compound & symmetry & system & theory & remark & net spin moment of the cell [μB] & largest spin moment on one atom [μB] \\
\hline
tin(IV) sulfide & I4$_{1}$/amd & Lu substituting for Sn, on 1 of 8 sublattice sites & DFT-r2SCAN & doubtful: the moment doesn't fit the electron count, so bands are partly filled on this k-mesh & 0.521 & 0.058 \\
Ba$_{4}$Bi$_{3}$KO & I4/mcm & neutral vacancy on the O sublattice, 36 atoms per supercell & DFT (LDA) & - & 0.000 & 0.000 \\
monocalcium aluminate & P2$_{1}$/m & Hf substituting for Al (site 2 of 2), on 1 of 8 sublattice sites & DFT-r2SCAN & - & 1 & 0.118 \\
Ca2Al2O5 & Ima2 & Na substituting for Ca, 1 in 8 & PBEsol+D3(BJ) & doubtful: the moment doesn't fit the electron count, so bands are partly filled on this k-mesh & 0.777 & 0.095 \\
iron(II) pyrophosphate & P2$_{1}$/c & neutral Cu in an interstitial position, 44 atoms per supercell & DFT-PBEsol & - & 31 & 3.464 \\
Al$_{7}$As$_{3}$P$_{4}$ & P1 & neutral P self-interstitial, 28 atoms per supercell & DFT-PBEsol & doubtful & 0.330 & 0.035 \\
ferroelectric LN & R3c & Te substituting for Nb, 25% Te-doped & DFT-PBEsol & doubtful & 0.150 & 0.021 \\
BiCdClS$_{2}$ & C2/m & Te substituting for Cl, on 1 of 6 sublattice sites & DFT-PBEsol & - & 1 & 0.391 \\